First-principles data

ordered SrTe0.5Se0.5 (#160) by r²SCAN+rVV10 -> conduction-band effective mass 0.55 m_e
Bi2O2(SO4) (#15) by r²SCAN with spin–orbit coupling -> bandgap (r2SCAN, SOC included) 2.69 eV
Au6SiBi2 (#225) by r²SCAN -> D(E_F) 0.37 per eV per atom
AgBi2PuO8 (#12) by r²SCAN -> partial DOS of Ag 4d states at E_F per eV and Ag atom 0.11, partial DOS of Bi 6s states at E_F per eV and Bi atom 0.050, partial DOS of Bi 6p states at E_F per eV and Bi atom 0.018, partial DOS of Pu 6d states at E_F per eV and Pu atom 0.007, partial DOS of Pu 5f states at E_F per eV and Pu atom 0.056, partial DOS of O 2p states at E_F per eV and O atom 0.057